Calculated properties

Crystal	Space group	Case	Method	Remark	Result
the gas-phase oxidative addition Ir(acac)(CO)2 + PH3 → IrH(acac)(PH2)(CO)2	-	acac: acetylacetonate	r²SCAN-D4//ωB97X-D3(BJ)	the same calculation in ωB97M-V missed its lab check on transition metals' reaction enthalpies	heat of reaction ΔH at 298 K -22.0 kJ/mol
unsupported monoclinic θ-Al<sub>2</sub>O<sub>3</sub>(001) film (C2/m, 6 cation layers)	-	(2×1) cell, 2 × NH substituting O on each face per 34 Å² cell, indexed on a 11.8 × 2.9 × 5.6 Å cell	r²SCAN+rVV10	not checked against measurements; sensitive to the arrangement of H	ΔIP vs. bare film (bulk VBM reference, mean of both surfaces) -3.25 eV
Si–Si bond scission by HF<sub>2</sub>⁻ in water for the silicon model cluster Si(OH)<sub>3</sub>–SiH<sub>2</sub>SiH<sub>3</sub>	-	3 additional explicit H₂O, etchant at 1 mol L⁻¹, alternative pathway (associative) rather than the lowest found	LC-ωPBE-D3(BJ)/SMD//B3LYP-D4	this method missed its lab check	Gibbs free energy barrier at 25 °C (largest rise from the reactants or any preceding minimum) 71.8 kJ/mol
bare Rh(111) substrate	-	ordered monolayer of C6H6O (R-OH → RO* + ½ H2, R = phenyl), 4.02 molecules/nm², 2 per cell	rev-vdW-DF2	this kind of calculation missed its lab check; such tilts were far too large; a ring has leant over, and binds through its carbons	average tail tilt angle from the surface normal 59.5 deg
H-doped cubic SrTiO<sub>3</sub> (Pm-3m) with 1.23% of the O sites substituted (6.2×10²⁰ cm⁻³)	-	periodic neutral impurities, r2SCAN lattice of the undoped host, spin-orbit coupling neglected	LAK on r²SCAN geometries	not checked against measurements	Fermi-surface band velocity as a fraction of the undoped band's, corrected for folding by the dopant superlattice 0.95; unfolded spectral weight at the Fermi level 98 %; proportion of the band's wavefunction weight on H sites at E = E<sub>F</sub> 0.0 %; Fermi-surface band character from the original atom on the dopant site, before substitution 0.0 %
CH<sub>3</sub> adsorbed on Si-terminated IrSi(011) (axes b < a < c) precovered with 7.6 Si per nm²	-	surface cell area 1.57 nm²	r²SCAN+rVV10//rev-vdW-DF2	the same calculation in rev-vdW-DF2 missed its lab check on clean surfaces	adsorbate binding energy (negative = attractive) -2.83 eV; adsorption energy penalty vs. the clean surface (positive = weaker binding) -0.12 eV
a shorted capacitor of polar (Pca21) HfO2 (001) between V-ended VN(111) electrodes	-	8 cation planes thick, rock-salt VN strained to fit the film, abrupt single-domain model, polarization counted from cubic fluorite	r²SCAN+rVV10	this method missed its lab check; includes any change in the interface's bonding	change in the interfacial barrier E<sub>C</sub> − E<sub>F</sub> on ferroelectric switching (P away from minus toward the electrode) -0.51 eV; effective screening length of the metal–ferroelectric interface -0.038 Å
Ge-Ge bond oxidation of Ge(GeH<sub>3</sub>)<sub>3</sub>-GeH<sub>3</sub> (germanium cluster model) by H<sub>2</sub>O<sub>2</sub> with NH<sub>3</sub> in aqueous solution	-	microsolvated by 3 additional waters, 1 M etchant with its components preassociated, oxidation in a single step	r²SCAN-D4/SMD//B3LYP-D4	this method missed its lab check; ωB97M-V's barriers for Ge and SiGe are far above those from measured etch rates	Gibbs free energy barrier at 25 °C (largest rise from the reactants or any preceding minimum) 91.9 kJ/mol; log10 of the Eyring rate constant per bond (s⁻¹) at 25 °C and 1 M preassociated etchant -3.3
orthorhombic (Pca2_1) HfO<sub>2</sub>(001) ferroelectric capacitor with Ti-terminated TiN(111) electrodes at zero bias	-	8 cation planes thick, rock-salt TiN strained to fit the film, abrupt single-domain model, polarization counted from cubic fluorite, with 1/2 O removed for each outermost cation at its top interface, polarized toward the top interface	spin-polarized r²SCAN+rVV10 on geometries relaxed without spin	not checked against measurements; includes any change in the interface's reconstruction	uncorrected energy cost of removing oxygen from the stoichiometric interface, with O<sub>2</sub> at 0 K as reference 5.71 eV per O removed
Ni2Al3	P-3m1	Br trapped at a vacancy of Al, the lowest of the inequivalent Al sites, Br next to 5 Ni and 3 Al, including the vacancy's formation, Br taken from HBr with release of H2, removed Al referred to the pure element	PBEsol on rescaled r²SCAN geometries	not checked against measurements	solution energy without ZPE correction 3.18 eV; solution energy including r2SCAN zero-point energy 3.17 eV
reactant complex of the gas-phase protolysis Cu(P(CH3)3)(acac) + HCl → Cu(P(CH3)3)Cl + Hacac	-	singlet; Hacac: acetylacetone (enol), acac: acetylacetonate	ωB97M-V//ωB97X-D3(BJ)	not checked against measurements	relative enthalpy ΔH at 298 K (isolated reactants taken as zero) -56.7 kJ/mol
Ga-V co-doped m-ZrO<sub>2</sub> (P21/c), 3.12 cat% Ga and 3.12 cat% V	-	σ = 0, single SQS configuration, Zr<sub>30</sub>GaVO<sub>64</sub>	r²SCAN	not checked against measurements	energy relative to the polar o-phase (Pca2_1) -44.6 meV per formula unit
reaction ScCp2* + H* → Sc(Cp)* + CpH* on Sc/Si-terminated ScSi(010) (axes c < a < b)	-	-	r²SCAN+rVV10//rev-vdW-DF2	this method puts whole depositions too far uphill	reaction energy for separately adsorbed reactants and products 1.87 eV
non-crystalline Ga<sub>2</sub>O<sub>3</sub>	-	Ga atom (bonded to 5 O; 2.58 Å from the defect) at interstitial H (charge -1; as H on metal; nearest metals Ga at 1.5 Å, Ga at 2.6 Å, Ga at 2.6 Å, Ga at 2.7 Å and Ga at 3.4 Å)	LAK on r²SCAN geometries	such values missed their lab check; a learned potential made the glass; usually not the lowest form at this charge	nuclear quadrupole coupling constant C_Q of ⁷¹Ga 18.8 MHz
a Si dangling bond (backed by three O) near the interface of SiO2 on Si(111) (model 2)	-	1.2 Å into the amorphous SiO2 from interface 1, total charge 0, reaction: Si• + H2 → Si-H + H	r²SCAN+rVV10	one path at one site in one model; the same calculation in HSE06 missed its lab check	E<sub>IS</sub> relative to neutral DB + H<sub>2</sub>(g) -0.08 eV; apparent reaction barrier measured from the isolated neutral dangling bond and gaseous H<sub>2</sub> 0.34 eV; energy of the final state with respect to the neutral dangling bond plus free H<sub>2</sub> 0.24 eV; reaction energy referenced to isolated reactants, with the products fully separated 0.41 eV
aqueous conversion of [MoO2(C3H2O4)(C3H3O4)(OH)]²⁻ (octahedral, singlet, ligand bound by 3 carboxyl O, protonated at carboxyl O) to [MoO2(C3H2O4)2]²⁻ (octahedral, singlet, ligand bound by 4 carboxyl O)	-	balanced by liquid water; ligand, in any protonation state: malonate	ωB97M-V/SMD//B3LYP-D4 with 12 explicit outer waters and a learned potential's vibrations	not checked against measurements; unsure by about 10 kJ/mol	ΔG⦵ at 25 °C 5.0 kJ/mol